1. LaCuO2(10-12) surface (P6_3/mmc), outermost layer half a plane of O, subsurface half a plane of O and CuO: r²SCAN E_surf 0.86 J/m²